When hexagonal Li2Co12Ni7 (space group P-6) is calculated with r2SCAN, the theoretical density is 8.43 g/cm³, the decomposition energy (negative if stable) is 85 meV per atom, the E_coh per atom is 4.34 eV/atom and the DOS at EF is 0.92 per eV per atom.

We ran r2SCAN on tetragonal Ta3Mo2Bi2 (space group I4/mmm) and found that its theoretical density is 12.89 g/cm³, its decomposition energy (negative if stable) is 75 meV per atom, its E_coh per atom is 5.72 eV/atom and its DOS at EF is 0.43 per eV per atom.

We ran r2SCAN+rVV10 on monoclinic LiCa2IBr2ClF (space group P21/m) and found that its theoretical density is 3.24 g/cm³, its decomposition energy (negative if stable) is 107 meV per atom and its E_coh per atom is 4.04 eV/atom.

When orthorhombic KPt2Sn (space group Pmmn) is calculated with r2SCAN, the theoretical density is 9.28 g/cm³, the E_coh per atom is 4.23 eV/atom and the DOS at EF is 0.351 per eV per atom.

When UCr4C4 (space group I4/m) is calculated with r2SCAN, the theoretical density is 8.39 g/cm³, the E_coh per atom is 5.68 eV/atom and the DOS at EF is 0.372 per eV per atom.

When tetragonal diplatinum silicide (space group I4/mmm) is calculated with r2SCAN, the theoretical density is 15.00 g/cm³, the decomposition energy (negative if stable) is -72 meV per atom, the E_coh per atom is 6.09 eV/atom and the DOS at EF is 0.23 per eV per atom. When Pt2Si (I4/mmm) is measured, the density is 16.268 g/cm³ (X-ray).

We ran r2SCAN+rVV10 on orthorhombic Na2PaI6 (space group Pnnm) and found that its theoretical density is 4.74 g/cm³, its decomposition energy (negative if stable) is 11 meV per atom and its E_coh per atom is 3.26 eV/atom.

We ran r2SCAN on orthorhombic MgZr2N3 (space group Pnma) and found that its theoretical density is 5.95 g/cm³, its decomposition energy (negative if stable) is 5 meV per atom, its E_coh per atom is 6.32 eV/atom and its DOS at EF is 0.16 per eV per atom.

We ran r2SCAN on orthorhombic CaAuTlIn (space group Pmma) and found that its theoretical density is 9.38 g/cm³, its decomposition energy (negative if stable) is 54 meV per atom, its E_coh per atom is 3.02 eV/atom and its DOS at EF is 0.35 per eV per atom.

When Heusler Pd2MnGe is calculated with r2SCAN, the theoretical density is 9.53 g/cm³, the decomposition energy (negative if stable) is 63 meV per atom, the E_coh per atom is 4.25 eV/atom and the DOS at EF is 0.41 per eV per atom.

We ran r2SCAN+rVV10 on ScInSe2 (space group R3m) and found that its theoretical density is 5.26 g/cm³ and its E_coh per atom is 4.42 eV/atom.

When orthorhombic Cu9Al (space group Pmmn) is calculated with r2SCAN, the theoretical density is 8.43 g/cm³, the decomposition energy (negative if stable) is 66 meV per atom, the E_coh per atom is 3.88 eV/atom and the DOS at EF is 0.30 per eV per atom.

We ran r2SCAN on In6WO12 (space group R-3) and found that its theoretical density is 7.55 g/cm³, its decomposition energy (negative if stable) is 7 meV per atom and its E_coh per atom is 4.89 eV/atom.

When tetragonal Sr3GeO5 (space group P4/ncc) is calculated with r2SCAN+rVV10, the theoretical density is 5.09 g/cm³ and the E_coh per atom is 5.54 eV/atom.

When hexagonal Pd2Te3S (space group P63/mmc) is calculated with r2SCAN+rVV10, the theoretical density is 7.61 g/cm³, the decomposition energy (negative if stable) is 48 meV per atom, the E_coh per atom is 3.55 eV/atom and the DOS at EF is 0.59 per eV per atom.

We ran r2SCAN on trigonal Sc30Si19 (space group P-31m) and found that its theoretical density is 3.26 g/cm³, its decomposition energy (negative if stable) is 29 meV per atom, its E_coh per atom is 5.06 eV/atom and its DOS at EF is 0.61 per eV per atom.

When trigonal LiYMgBN3 (space group P3m1) is calculated with r2SCAN, the theoretical density is 3.29 g/cm³, the decomposition energy (negative if stable) is 75 meV per atom and the E_coh per atom is 5.25 eV/atom.

When Ag2GeTe2S (space group Cmc21) is calculated with r2SCAN+rVV10, the theoretical density is 5.82 g/cm³, the decomposition energy (negative if stable) is 59 meV per atom and the E_coh per atom is 3.17 eV/atom.

We ran r2SCAN on Cu4Au2Te (space group P4/nmm) and found that its theoretical density is 11.82 g/cm³, its E_coh per atom is 3.55 eV/atom and its DOS at EF is 0.28 per eV per atom.

We ran r2SCAN+rVV10 on orthorhombic Y2HfS5 (space group Pnma) and found that its theoretical density is 5.35 g/cm³, its decomposition energy (negative if stable) is -13 meV per atom and its E_coh per atom is 6.05 eV/atom.

We ran r2SCAN on trigonal Li10Zn21Ga6TeO38 (space group P3) and found that its theoretical density is 4.98 g/cm³, its decomposition energy (negative if stable) is 34 meV per atom and its E_coh per atom is 4.11 eV/atom.

When monoclinic MnRhB2 (space group P21/c) is calculated with r2SCAN, the theoretical density is 8.02 g/cm³, the decomposition energy (negative if stable) is 101 meV per atom, the E_coh per atom is 5.61 eV/atom and the DOS at EF is 0.45 per eV per atom.

We ran r2SCAN on tetragonal SmCo2Ge2 (space group I4/mmm) and found that its theoretical density is 8.44 g/cm³, its decomposition energy (negative if stable) is -47 meV per atom and its DOS at EF is 0.52 per eV per atom.

We ran r2SCAN+rVV10 on monoclinic LaCuTeS (space group P21/c) and found that its theoretical density is 6.44 g/cm³, its decomposition energy (negative if stable) is -27 meV per atom and its E_coh per atom is 5.00 eV/atom.

We ran r2SCAN on TiCr2B4 (space group Immm) and found that its theoretical density is 5.42 g/cm³, its decomposition energy (negative if stable) is 53 meV per atom, its E_coh per atom is 5.85 eV/atom and its DOS at EF is 0.49 per eV per atom.

We ran r2SCAN on monoclinic Y5Pd13 (space group Pm) and found that its theoretical density is 9.11 g/cm³, its E_coh per atom is 4.91 eV/atom and its DOS at EF is 0.284 per eV per atom.

When trigonal Cu4S3 (space group P-3m1) (NM calculation) is calculated with r2SCAN, the theoretical density is 4.70 g/cm³, the E_coh per atom is 3.73 eV/atom and the DOS at EF is 0.272 per eV per atom.

We ran r2SCAN+rVV10 on tetragonal Be2SnSiP4 (space group I-4) and found that its theoretical density is 3.31 g/cm³, its decomposition energy (negative if stable) is 15 meV per atom and its E_coh per atom is 4.14 eV/atom.

We ran r2SCAN on orthorhombic Zr3NiBi7 (space group Pnma) and found that its theoretical density is 10.68 g/cm³, its decomposition energy (negative if stable) is 62 meV per atom, its E_coh per atom is 3.69 eV/atom and its DOS at EF is 0.34 per eV per atom.

When Hf3GaGe4Te (space group I-4m2) is calculated with r2SCAN+rVV10, the theoretical density is 9.95 g/cm³, the decomposition energy (negative if stable) is 21 meV per atom, the E_coh per atom is 5.25 eV/atom and the DOS at EF is 0.27 per eV per atom.

When Magnéli phase V8O15 is calculated with r2SCAN, the theoretical density is 4.71 g/cm³, the decomposition energy (negative if stable) is 1 meV per atom, the E_coh per atom is 6.13 eV/atom and the DOS at EF is 0.27 per eV per atom.

When cubic TlPb3Te4 (space group Pm-3m) is calculated with r2SCAN, the theoretical density is 8.06 g/cm³, the decomposition energy (negative if stable) is 29 meV per atom, the E_coh per atom is 2.87 eV/atom and the DOS at EF is 0.37 per eV per atom.